DFT results

| Formula | Symmetry | System | Theory | Remark | Smallest-magnitude principal value of the ⁹¹Zr hyperfine tensor [MHz] | Intermediate-magnitude principal value of the ⁹¹Zr hyperfine tensor [MHz] | Largest-magnitude principal value of the ⁹¹Zr hyperfine tensor [MHz] |
|---|---|---|---|---|---|---|---|
| monoclinic ZrO2 | P21/c | Ir on Zr's site, charge +2, spin 3/2, about C1 symmetry, nucleus: Zr with 7 O at 2.03 to 2.42 Å, 3.4 Å from the atom with the most spin | DFT-HSE06 | hardly checked against measurements for such a metal; the isotropic part is numerically unsure by about 3 MHz; the isotropic part lacks core polarization | -3.47 | -3.93 | -5.99 |